hcp Li [P63/mmc]
functional: PET-OMAD-S (machine-learned potential)
single-crystal elastic constant C44: 4.72 GPa
Poisson's ratio (Hill): 0.344
longitudinal sound velocity v_l (polycrystalline): 5.756 km/s
transverse elastic wave velocity in the polycrystal: 2.810 km/s
θ_D from elastic constants: 344.7 K
experiment: Debye temperature 355 K (hcp, calorimetric); Li (Im-3m): longitudinal speed of sound 6030 m/s; Li (bcc, Im-3m): Poisson's ratio 0.359; Li (β (bcc, A2), Im-3m): transverse speed of sound 2820 m/s

CaScCu2Al2 [P-3m1]
functional: SevenNet-0 (machine-learned potential)
single-crystal elastic constant C44: 18.95 GPa
Poisson's ratio (Hill): 0.321
longitudinal sound velocity v_l (polycrystalline): 4.919 km/s
transverse elastic wave velocity in the polycrystal: 2.528 km/s
θ_D from elastic constants: 315.3 K

CaPdBi [F-43m]
functional: PBEsol
single-crystal elastic constant C44: 20.71 GPa
Poisson's ratio (Hill): 0.328
longitudinal sound velocity v_l (polycrystalline): 3.547 km/s
transverse elastic wave velocity in the polycrystal: 1.795 km/s
θ_D from elastic constants: 204.9 K

SrCa2Se3 [P-3m1]
functional: PET-OMAD-S (machine-learned potential)
single-crystal elastic constant C44: 38.44 GPa
Poisson's ratio (Hill): 0.236
longitudinal sound velocity v_l (polycrystalline): 4.600 km/s
transverse elastic wave velocity in the polycrystal: 2.702 km/s
θ_D from elastic constants: 298.4 K

ordered MgS0.8Te0.2 [I-4m2]
functional: SevenNet-0 (machine-learned potential)
single-crystal elastic constant C44: 19.57 GPa
Poisson's ratio (Hill): 0.339
longitudinal sound velocity v_l (polycrystalline): 5.184 km/s
transverse elastic wave velocity in the polycrystal: 2.558 km/s
θ_D from elastic constants: 292.2 K

MgLaPd2Ge [I-4m2]
functional: MACE-MPA-0 (machine-learned potential)
single-crystal elastic constant C44: 22.28 GPa
Poisson's ratio (Hill): 0.411
longitudinal sound velocity v_l (polycrystalline): 3.612 km/s
transverse elastic wave velocity in the polycrystal: 1.402 km/s
θ_D from elastic constants: 172.6 K

Ir3Ga2Al [P4/mmm]
functional: PET-OMAD-S (machine-learned potential)
single-crystal elastic constant C44: 100.9 GPa
Poisson's ratio (Hill): 0.335
longitudinal sound velocity v_l (polycrystalline): 4.706 km/s
transverse elastic wave velocity in the polycrystal: 2.347 km/s
θ_D from elastic constants: 328.2 K

AuRhSe2 [R-3m]
functional: PBEsol
single-crystal elastic constant C44: 13.23 GPa
Poisson's ratio (Hill): 0.381
longitudinal sound velocity v_l (polycrystalline): 3.862 km/s
transverse elastic wave velocity in the polycrystal: 1.696 km/s
θ_D from elastic constants: 205.0 K

KCaSb [P6_3/mmc]
functional: PET-OMAD-S (machine-learned potential)
single-crystal elastic constant C44: 23.91 GPa
Poisson's ratio (Hill): 0.212
longitudinal sound velocity v_l (polycrystalline): 3.958 km/s
transverse elastic wave velocity in the polycrystal: 2.392 km/s
θ_D from elastic constants: 251.4 K

SrTi2Ir3 [P4/mmm]
functional: SevenNet-l3i5 (machine-learned potential)
single-crystal elastic constant C44: 28.61 GPa
Poisson's ratio (Hill): 0.387
longitudinal sound velocity v_l (polycrystalline): 3.885 km/s
transverse elastic wave velocity in the polycrystal: 1.671 km/s
θ_D from elastic constants: 215.5 K

V2CO [R3m]
functional: PET-OMAD-S (machine-learned potential)
single-crystal elastic constant C44: 114.5 GPa
Poisson's ratio (Hill): 0.296
longitudinal sound velocity v_l (polycrystalline): 8.241 km/s
transverse elastic wave velocity in the polycrystal: 4.434 km/s
θ_D from elastic constants: 714.4 K

In2SnSe [I-42d]
functional: PBEsol
single-crystal elastic constant C44: 21.49 GPa
Poisson's ratio (Hill): 0.325
longitudinal sound velocity v_l (polycrystalline): 3.330 km/s
transverse elastic wave velocity in the polycrystal: 1.695 km/s
θ_D from elastic constants: 177.0 K

MoPt2Al [P4/mmm]
functional: MACE-MPA-0 (machine-learned potential)
single-crystal elastic constant C44: 124.1 GPa
Poisson's ratio (Hill): 0.335
longitudinal sound velocity v_l (polycrystalline): 4.835 km/s
transverse elastic wave velocity in the polycrystal: 2.408 km/s
θ_D from elastic constants: 328.0 K

HfTi3P2 [I4mm]
functional: PET-OMAD-S (machine-learned potential)
single-crystal elastic constant C44: 81.13 GPa
Poisson's ratio (Hill): 0.284
longitudinal sound velocity v_l (polycrystalline): 5.976 km/s
transverse elastic wave velocity in the polycrystal: 3.280 km/s
θ_D from elastic constants: 441.2 K

YInO2S [P4mm]
functional: PET-OMAD-S (machine-learned potential)
single-crystal elastic constant C44: 19.75 GPa
Poisson's ratio (Hill): 0.327
longitudinal sound velocity v_l (polycrystalline): 5.274 km/s
transverse elastic wave velocity in the polycrystal: 2.671 km/s
θ_D from elastic constants: 343.7 K

TiIrAl [P-62m]
functional: MACE-MPA-0 (machine-learned potential)
single-crystal elastic constant C44: 73.17 GPa
Poisson's ratio (Hill): 0.318
longitudinal sound velocity v_l (polycrystalline): 5.150 km/s
transverse elastic wave velocity in the polycrystal: 2.659 km/s
θ_D from elastic constants: 357.0 K

BAl4PSb4 [R3m]
functional: MACE-MPA-0 (machine-learned potential)
single-crystal elastic constant C44: 24.55 GPa
Poisson's ratio (Hill): 0.318
calculated Vickers hardness (empirical relation): 3.933 GPa
longitudinal sound velocity v_l (polycrystalline): 4.851 km/s
transverse elastic wave velocity in the polycrystal: 2.507 km/s
θ_D from elastic constants: 283.8 K

CaGa2Si2 [P6_3/mmc]
functional: PET-OMAD-S (machine-learned potential)
single-crystal elastic constant C44: 22.97 GPa
Poisson's ratio (Hill): 0.316
longitudinal sound velocity v_l (polycrystalline): 4.846 km/s
transverse elastic wave velocity in the polycrystal: 2.513 km/s
θ_D from elastic constants: 306.8 K

LaPtZn2 [R3m]
functional: MACE-MPA-0 (machine-learned potential)
single-crystal elastic constant C44: 22.15 GPa
Poisson's ratio (Hill): 0.351
longitudinal sound velocity v_l (polycrystalline): 3.291 km/s
transverse elastic wave velocity in the polycrystal: 1.575 km/s
θ_D from elastic constants: 189.6 K

CaRhP [I4_1md]
functional: MACE-MPA-0 (machine-learned potential)
single-crystal elastic constant C44: 30.35 GPa
Poisson's ratio (Hill): 0.351
longitudinal sound velocity v_l (polycrystalline): 5.215 km/s
transverse elastic wave velocity in the polycrystal: 2.501 km/s
θ_D from elastic constants: 311.7 K

PtAl5 [P-3m1]
functional: PET-OMat-S (machine-learned potential)
single-crystal elastic constant C44: 29.11 GPa
Poisson's ratio (Hill): 0.397
longitudinal sound velocity v_l (polycrystalline): 4.572 km/s
transverse elastic wave velocity in the polycrystal: 1.890 km/s
θ_D from elastic constants: 252.0 K

Y2ZnTiO6 [R-3]
functional: SevenNet-0 (machine-learned potential)
single-crystal elastic constant C44: 39.28 GPa
Poisson's ratio (Hill): 0.329
longitudinal sound velocity v_l (polycrystalline): 5.803 km/s
transverse elastic wave velocity in the polycrystal: 2.932 km/s
θ_D from elastic constants: 426.9 K

Cs2AgAuTe2 [P-6m2]
functional: MACE-MPA-0 (machine-learned potential)
single-crystal elastic constant C44: 8.07 GPa
Poisson's ratio (Hill): 0.275
longitudinal sound velocity v_l (polycrystalline): 2.570 km/s
transverse elastic wave velocity in the polycrystal: 1.433 km/s
θ_D from elastic constants: 140.6 K

Cs2CaMnBr6 [P-3m1]
functional: PET-OMat-S (machine-learned potential)
single-crystal elastic constant C44: 0.75 GPa
Poisson's ratio (Hill): 0.342